Computed values

[r2SCAN] La2TeO6 (P212121): mean atomic volume = 15.1 Å^3/atom